First-principles data

Q: What does LAK on r2SCAN geometries give for an O atom (bonded to 1 In and 2 Zn; 3.60 Å from the defect) at an O vacancy holding one H (charge +1; as H on metal; the missing O was bonded to 2 In and 1 Ga; nearest metals Ga at 1.7 Å, In at 2.1 Å, Zn at 3.3 Å, In at 3.4 Å and In at 3.6 Å) in low-density amorphous InGaZnO4 (4.75 g/cm³) (remark: such values missed their lab check; a learned potential made the glass; includes a lasting rearrangement of the glass)?
A: The ¹⁷O C_Q is 3.54 MHz.

Q: What does HSE06 on r2SCAN geometries give for a Ga atom (bonded to 4 O at 1.83 to 1.89 Å) in amorphous InGaZnO_x (In/Ga/Zn molar ratio 1/2/1) (melt-quench model no. 3, without defects) (remark: such values missed their lab check; a learned potential made the glass)?
A: The gallium-71 quadrupolar coupling C_Q is 19.3 MHz.

Q: What does HSE06 on r2SCAN geometries give for a Zn atom (bonded to 4 O; to 5 O without the defect; 3.77 Å from the defect) at an O vacancy (charge 0; the missing O was bonded to 1 In, 1 Ga and 1 Zn; nearest metals Zn at 1.5 Å, Ga at 1.7 Å, In at 2.7 Å, Zn at 3.2 Å and Zn at 3.4 Å) in amorphous In-Ga-Zn oxide (In:Ga:Zn = 5:1:6) (remark: such values missed their lab check; a learned potential made the glass; it may ionize in a larger cell)?
A: The QCC C_Q for Zn-67 is 16.1 MHz.

Q: What does r2SCAN on r2SCAN+rVV10 geometries give for Y substituting for Hf paired with an O vacancy at the 180° domain wall on (100) in polar orthorhombic (Pca2₁) Hf0.5Zr0.5O2 (tetragonal displacement pattern kept, polar layers unshifted, cations ordered on alternate (001) planes, +1 charge state, defect at (x, y, z) = (0, 0, 0) and (0.25, -0.25, -0.25) of the nonpolar parent cell, 3-fold O site, areal defect density 1/(51 Å²) on the wall) (remark: not checked against measurements; the wall slides freely from some places; the fixed cell favours places midway through a step; the wall is held partway through a step, so it depends on the defects' spacing; uncorrected for its images' field, which can attract the wall)?
A: The binding energy of the defect to the domain wall, positive for attraction is 0.564 eV.

Q: What does LDA + Kubo-Greenwood on PBEsol geometries give for a random distribution of interstitial nitrogen in tetragonal molybdenum disilicide (MoSi2) [I4/mmm] (12.2 defects per 100 lattice sites, static lattice, directionally averaged) (remark: not checked against measurements; the true value may be far higher, owing to localization; the host has few or slow carriers, so it may be off severalfold; not fully relaxed)?
A: The electrical resistivity in the T → 0 limit is 635 μΩ-cm and the specific residual resistivity of the defects ρ0/c is 52 μΩ cm per % of sites.

Task: estimate the B2GP-PLYP-D3(BJ)//ωB97X-D3(BJ) result for the gas-phase dissociative ionization e⁻ + Zn(acac) → Zn⁺ + acac + 2 e⁻ (acac: acetylacetonato) (remark: not checked against measurements).
Answer: 0 K thermochemical threshold energy 11.10 eV

Task: estimate the PBEsol on HSE06 geometries result for a Zn vacancy defect (Vac_Zn) in wurtzite zinc oxide [P6_3mc] (charge -1, spin 1/2, about Cs symmetry, nucleus: Zn with 4 O at 1.92 to 2.01 Å, 2.01 Å from the atom with the most spin).
Answer: CQ(⁶⁷Zn) 8.71 MHz and site spin magnetisation (Voronoi-cell integration) 0.016 electrons

Task: estimate the ωB97X-D3(BJ) result for gaseous La(OMe) (name: methoxolanthanum).
Answer: zero-point vibrational energy 1.115 eV, lowest harmonic vibrational frequency 130 cm⁻¹ and highest normal-mode frequency (harmonic) 3104 cm⁻¹